Crystal; Functional; Shortest bond from adsorbate Pt to surface Pt [Å]; Minimum adsorbate–surface C–Pt distance [Å]; max. C-C bond length (adsorbate) [Å]; Longest Pt–C bond in the adsorbed species [Å]
Pt(cyclo[CH2CH2CHCHCH2CHCHCH]) adsorbed on Pt(111); rev-vdW-DF2; 2.61; 2.12; 1.55; 2.15